- transition state 3 of the Si(OSiH₃)F₂-OSiH₃ + OH⁻ reaction in water (Si–O scission pathway, cluster model of SiO₂), 6 further explicit waters, etchant at 1 mol/L, associative path; at this point: 2 H transfers: B3LYP-D4/C-PCM Si–O_LG distance (LG: leaving group) 1.799 Å, magnitude of the imaginary wavenumber 713 cm⁻¹
- Ga₂O₃ (amorphous), O atom (bonded to 3 Ga; 3.43 Å from the defect) at an O vacancy (charge 0; the missing O was bonded to 3 Ga; nearest metals Ga at 2.1 Å, Ga at 2.1 Å, Ga at 2.3 Å, Ga at 3.0 Å and Ga at 3.2 Å): r2SCAN (remark: not checked against measurements; a learned potential made the glass; with the core hole its sign may differ) initial-state ΔBE(O 1s) vs. the O mean in the defect-free film -0.16 eV, ΔE_B(O 1s, initial state) with respect to the same site in the defect-free cell -0.26 eV